Simulation summary

We ran LAK on tetragonal NaInTe₂ (I4/mcm) and found that its calculated band gap is 1.22 eV.